Formula & Symmetry & Functional & Result \\
\hline
Y$_{16}$AgGa$_{15}$O$_{48}$ & P$\bar{1}$ & r2SCANh & ΔE$_f$ -2.94 eV atom⁻¹ \\
KIn$_2$VN$_4$ & P3$_1$21 & hybrid DFT (HSE06) & computed band gap E$_g$ 2.47 eV \\